Simulation summary

Ba3TiSn2O9 (P-3m1, trigonal), Ga_Sn defect, site fraction 1/4
functional: r2SCAN
calculated widest band gap in the vicinity of the Fermi level: 3.398 eV
calculated HOMO-LUMO gap: 0.000 eV

perovskite yttrium orthoscandate
functional: HSE06
calculated widest band gap in the vicinity of the Fermi level: 6.370 eV
calculated HOMO-LUMO gap: 6.370 eV
expt.: YScO3 (phase not stated): band gap 5.8 eV (film, co-sputtered on Ge)

V2FeGa (Ama2, orthorhombic)
functional: HSEsol
DOS within ~0.4 eV of EF: 0.452 states/eV per atom

Fe3Pt2Pd (101) surface (P4/mmm, tetragonal), 10.4 Å thin film
functional: PBEsol
vacuum work function: 4.65 eV

Cs2ZnSnTe4 (I-42m), (100) surface, 18.0 Å film
functional: HSE12s+SOC
ionization potential (IP): 5.41 eV

Pd2NiAu (R-3m)
functional: SCAN+rVV10
DOS within ~0.2 eV of EF: 0.450 states/eV per atom
⟨vF⟩: 6.544 10⁵ m/s
spin polarisation near the Fermi level: -34.24 %
largest single-site spin moment (m_max): 1.237 μB

SrNi4O8 (R-3m), Al substituting for O (site 2 of 2), 1 in 16
functional: vdW-DF2
remark: doubtful: it includes the strain energy of another functional's geometry
ΔE_sub: -3.67 eV

FePt2Au, (11-20)-oriented film, t ≈ 8 Å, outermost Au atoms replaced with Li
functional: PBEsol
total magnetic moment per atom: 0.93 Bohr magnetons per atom

HfP2O6ClF (P3m1, trigonal)
functional: rev-vdW-DF2
remark: doubtful: the cell and its end members may not have kept one structure
energy relative to the composition-weighted average of HfP2O6F2 and HfP2O6Cl2 in their P-3m1 forms: -1.985 meV per atom

CaCo4In6 (001) surface (I-42m, tetragonal), 4.8 Å thin film
functional: HSE06
vacuum work function: 4.07 eV

CuNi2TeO6 (R3), Bi substituting for Cu, 1 in 4
functional: r2SCAN
lattice parameter a: 5.196 angstrom
lattice constant c: 14.26 angstrom
doped-site bond distance d_avg, averaged over the 3 nearest neighbours: 2.230 angstrom
change in average atomic volume: 6.449 %

GdRuO4 (001) surface (P21/c, monoclinic), 3.6 Å thin film
functional: HSE06
remark: not the ground state
total magnetic moment per atom: 1.33 Bohr magnetons per atom